Simulation summary

compound  symmetry  system  method  remark  result
diamond cubic Si  -  Au at a substitutional site adjacent to an interstitial vanadium atom, charge +1, spin 1/2, about C2v symmetry, nucleus: Si with 4 Si at 2.34 to 2.36 Å, 4.81 Å from the atom with the most spin, mean of 2 alike  r²SCAN on HSE06 geometries  the ground state is unsure; may be spin-contaminated  local spin population from Voronoi analysis 0.014 electrons
monoclinic ZrO2  -  substitutional Ni on the Zr site, charge -2, spin 1, about C1 symmetry, nucleus: Ni with 5 O at 1.98 to 2.27 Å, part of the defect and with the most spin  HSE06  -  local spin population from Voronoi analysis 1.767 electrons; spin-up minus spin-down s occupation in the atom's PAW sphere 0.003 electrons; p-orbital spin population in the atom's PAW sphere 0.004 electrons; integrated d spin density inside the atomic PAW sphere 1.737 electrons
4H-SiC  No. 186  substitutional vanadium on the Si site adjacent to an interstitial H atom, 4H polytype, charge 0, spin 1, on the quasi-cubic site of Si, about Cs symmetry, nucleus: Si with 4 C at 1.85 to 1.93 Å, 2.76 Å from the atom with the most spin  r²SCAN on HSE06 geometries  -  local spin population from Voronoi analysis 0.018 electrons
monoclinic HfO2  P21/c  Ca on Hf's site next to Si on Hf's site, charge -1, spin 1/2, about C1 symmetry, nucleus: Hf with 7 O at 2.02 to 2.33 Å, 3.54 Å from the atom with the most spin  r²SCAN on HSE06 geometries  this charge is never the stable one  local spin population from Voronoi analysis -0.001 electrons